When CdSe2TeZn2 [#44] is calculated with DFT (PBE), the N(E) within ~0.2 eV of E_F is 0.198 states/eV per atom. We ran LDA+SOC on a sheet of AlSb and found that its N(E) within ~0.2 eV of E_F is 0.491 states/eV per atom. We ran DFT (r2SCAN) on HfMoN2 [#187] and found that its N(E) within ~0.2 eV of E_F is 0.584 states/eV per atom. When TiS2 [P-3m1] (-3% biaxial strain in the (0001) plane) is calculated with GFN1-xTB (tight binding) (remark: doubtful: it relaxed to a cell whose proportions differ from the given one's by over 8%), the N(E) within ~0.2 eV of E_F is 0.263 states/eV per atom, the mean carrier speed at the Fermi energy is 1.101 10⁵ m/s, the E_strain is 12.03 meV atom⁻¹ and the average in-plane normal stress (+ tensile, − compressive) is -4.202 GPa. When a sheet of NbOS (+1.2% biaxial strain in its plane) is calculated with DFT (PBE), the N(E) within ~0.2 eV of E_F is 1.206 states/eV per atom, the E_strain is 4.783 meV atom⁻¹ and the mean in-plane stress (σ_xx + σ_yy)/2 (negative in compression) is 2.279 N/m. When GeSc2Se2Te2 [#160] (+3% biaxial strain in the (0001) plane) is calculated with rVV10, the N(E) within ~0.2 eV of E_F is 0.273 states/eV per atom, the E_strain is 13.62 meV atom⁻¹ and the average in-plane normal stress (+ tensile, − compressive) is 2.530 GPa. We ran DFT (PBE) on In2NSb [#123] and found that its N(E) within ~0.2 eV of E_F is 0.581 states/eV per atom and its mean carrier speed at the Fermi energy is 5.289 10⁵ m/s. We ran r2SCAN+rVV10 on BiCa4Cu2Pb [#166] (remark: doubtful) and found that its N(E) within ~0.2 eV of E_F is 0.257 states/eV per atom. When Ag2Cu5Mn3 [#123] (+1.6% biaxial strain in the (001) plane) is calculated with DFT (r2SCAN), the N(E) within ~0.2 eV of E_F is 0.400 states/eV per atom, the DOS spin polarization near E_F is -22.23 % and the highest spin moment of any atom is 3.727 Bohr magnetons. We ran DFT (LDA) on a sheet of HfSe4Sn and found that its N(E) within ~0.2 eV of E_F is 0.205 states/eV per atom. When Se2SnTeZn2 [#139] is calculated with DFT (PBE), the N(E) within ~0.2 eV of E_F is 0.256 states/eV per atom. We ran DFT (r2SCAN) on omega-phase Ti (+2% biaxial strain in the (10-10) plane) and found that its N(E) within ~0.2 eV of E_F is 0.831 states/eV per atom, its E_strain is 10.32 meV atom⁻¹ and its average in-plane normal stress (+ tensile, − compressive) is 4.654 GPa. We ran DFT (PBE) on BFe2Sb [#4] (+1.5% biaxial strain in the (001) plane) and found that its N(E) within ~0.2 eV of E_F is 0.652 states/eV per atom, its DOS spin polarization near E_F is -39.11 %, its highest spin moment of any atom is 2.323 Bohr magnetons, its E_strain is 3.465 meV atom⁻¹ and its average in-plane normal stress (+ tensile, − compressive) is 2.679 GPa. When ordered Ge0.5Si1.5C3 [#8] (+2% biaxial strain in the (001) plane) is calculated with DFT (PBE), the N(E) within ~0.2 eV of E_F is 0.155 states/eV per atom, the E_strain is 8.743 meV atom⁻¹ and the average in-plane normal stress (+ tensile, − compressive) is 7.276 GPa. We ran rSCAN on CIn [#225] and found that its N(E) within ~0.2 eV of E_F is 0.505 states/eV per atom and its mean carrier speed at the Fermi energy is 7.992 10⁵ m/s. We ran LDA+SOC on MoSi6W2 [#12] and found that its N(E) within ~0.2 eV of E_F is 0.085 states/eV per atom.